Calculated properties

* amorphous SiO2 with 1.4 free OH per nm², one impact of a neutral 50 eV Ar atom, incident at 55° from the normal, on a line that passes 1.36 Å from O 3.6 Å below the top and 1.60 Å from O 4.2 Å below the top, slab at 0 K, depths below the host's highest atom, negative above it: r2SCAN molecular dynamics (remark: one trajectory, not a mean; a learned potential made the glass) distance from the projectile to the nearest atom at 508.3 fs 2.98 angstrom